Simulation summary

crystal	theory	remark	result
reaction CHC* → CH* + C* on Al-terminated D023-ZrAl3(110)	harmonic transition-state theory on optB88-vdW//rev-vdW-DF2	the same calculation in rev-vdW-DF2 missed its lab check on barriers; the saddle has no imaginary mode on a rigid slab	decadic logarithm of the forward rate coefficient in s⁻¹ at 200 °C 1.1; decadic logarithm of the forward rate coefficient in s⁻¹ at 300 °C 3.2; decadic logarithm of the forward rate coefficient in s⁻¹ at 400 °C 4.6; log10 kb (s⁻¹ per site, unit coverages) at 300 °C 1.1
gaseous Ti(SiHCl2)(CH3)Cl2	ωB97X-D3(BJ)	-	electric dipole moment 1.56 D